DFT results

HfO2 + 12.5 at.% Ti (cation basis), orthorhombic Pbca, antipolar (clamped to the polar phase's (111) plane at -2% biaxial strain, in its own lowest orientation, one quasi-random Hf28Ti4O64 cell) was studied in HSE06 on r2SCAN+rVV10 geometries (remark: not checked against measurements), where its highest occupied state relative to that of the polar Pca2_1 film (anion alignment) equals -0.13 eV and its conduction-band offset relative to the polar Pca21 film (anion-aligned) equals -0.10 eV.
Within HSE06 on r2SCAN+rVV10 geometries, aluminum-doped HfO2, antipolar orthorhombic phase (Pbca), 12.5% of cation sites doped, 3.12% of oxygen sites vacant as compensation (clamped to the polar phase's (001) plane at +2% biaxial strain, in its own lowest orientation, one quasi-random Hf28Al4O62 cell) (remark: not checked against measurements; a more distorted form of the stress-free polar phase is lower) is found to have a highest occupied state relative to that of the polar Pca2_1 film (anion alignment) of 0.08 eV and a conduction-band offset relative to the polar Pca21 film (anion-aligned) of 0.06 eV.
Within HSE06 on r2SCAN+rVV10 geometries, polar orthorhombic (Pca21) HfO2 with Ce on 12.5% of the cation sites (clamped to the polar phase's (001) plane at +2% biaxial strain, in its own lowest orientation, one quasi-random Hf28Ce4O64 cell) (remark: not checked against measurements) is found to have a highest occupied state relative to that of the polar Pca2_1 film (anion alignment) of -0.01 eV and a conduction-band offset relative to the polar Pca21 film (anion-aligned) of 0.06 eV.
monoclinic Hf0.5Zr0.5O2, space group P21/c (clamped to the polar phase's (011) plane at +3% biaxial strain, in its own lowest orientation, one quasi-random Hf16Zr16O64 cell) was studied in HSE06 on r2SCAN+rVV10 geometries (remark: not checked against measurements), where its highest occupied state relative to that of the polar Pca2_1 film (anion alignment) equals -0.07 eV and its conduction-band offset relative to the polar Pca21 film (anion-aligned) equals -0.20 eV.
antipolar orthorhombic Pbca ZrO2 with 3.12% uncompensated O vacancies on the O sites (clamped to the polar phase's (001) plane at +2% biaxial strain, in its own lowest orientation, Zr32O62 cell) was studied in HSE06 on r2SCAN+rVV10 geometries (remark: not checked against measurements), where its highest occupied state relative to that of the polar Pca2_1 film (anion alignment) equals 0.13 eV and its conduction-band offset relative to the polar Pca21 film (anion-aligned) equals -0.21 eV.